Calculated properties

NaCdAsO4 (space group I-4) / MVS / hole effective mass (harmonic mean over directions) 5.371 mₑ